Computed values

crystal	space group	system	method	surface energy [J m⁻²]
La15MoO16Se4S8	Pmm2, orthorhombic	(001) surface	DFT (r2SCAN)	0.76
Y3IrO6	R-3, rhombohedral	(21-31) surface	r²SCAN+rVV10	1.48